DFT results

We ran r²SCAN on a fluorine-on-oxygen substitution (F(O)) in monoclinic zirconium(IV) oxide (No. 14) (defect charge +1, O site with CN = 3, host d(O–Zr) = 2.05–2.16 Å) (remark: such values missed their lab check, which had only other elements) and found that its initial-state Zr 3d binding-energy shift from the perfect crystal (one atom 2.2 Å from the defect's centre, the lower in value of 2 sorts there) is 0.35 eV, its initial-state Zr 3d binding-energy shift from the perfect crystal (one atom 2.2 Å from the defect's centre, the higher in value of 2 sorts there) is 0.45 eV, its initial-state Zr 3d binding-energy shift from the perfect crystal (one atom 2.3 Å from the defect's centre) is 0.35 eV and its initial-state Zr 3d binding-energy shift from the perfect crystal (one atom 3.7 Å from the defect's centre) is 0.17 eV.